Simulation summary

Formula  Space group  Method  Calculated band gap [eV]
CdZnS2  Pmn2_1, orthorhombic  DD-RSH-CAM  3.10
YInN2  I-42d  HSE12  2.71